cyclo[CH(SiH)CHCHCHCH] on the Mo/Si-terminated tetragonal MoSi₂(110) surface was studied in rev-vdW-DF2, where its closest Si(ads)–Mo(surf) contact equals 2.46 Å, its shortest Si_ads–Si_surf distance equals 2.53 Å, its closest C(ads)–Si(surf) contact equals 1.96 Å, its closest C(ads)–Mo(surf) contact equals 2.35 Å, its r(Si–H) within the adsorbate equals 1.51 Å and its r(Si–C) within the adsorbate equals 1.94 Å.